Simulation summary

With LDA, we obtain for orthorhombic Ru2NiSi6 (Immm, orthorhombic) a formation energy of -0.43 eV atom⁻¹.

Calculations on tetragonal Ag2ZnO4 (I41/amd, tetragonal) with MACE-MPA-0 (machine-learned potential) yield a formation energy of -0.47 eV atom⁻¹.

Calculations on WTiSi2 (Pmm2) with PET-MAD-S 1.6 (machine-learned potential) yield a formation energy of -0.25 eV atom⁻¹.

With LDA, we obtain for Ba3Bi2O6 (I4/mmm) (remark: doubtful: it includes the strain energy of another functional's geometry) a formation energy of -2.31 eV atom⁻¹.

With PBE, we obtain for cubic TiPdAgIn (F-43m, cubic) (remark: doubtful: it includes the strain energy of another functional's geometry) a formation energy of -0.18 eV atom⁻¹.

Calculations on orthorhombic ZrHf3O8 (Pmm2, orthorhombic) with rSCAN (remark: doubtful: it includes the strain energy of another functional's geometry) yield a formation energy of -3.70 eV atom⁻¹.

With r²SCAN, we obtain for tetragonal SiWSe5 (I4mm, tetragonal) (remark: doubtful: it includes the strain energy of another functional's geometry) a formation energy of 0.35 eV atom⁻¹.

With rev-vdW-DF2, we obtain for rock-salt InN (Fm-3m, cubic) a formation energy of 0.15 eV atom⁻¹. As measured, InN (P63mc) has a formation enthalpy of -4.8 kcal/mol (298 K).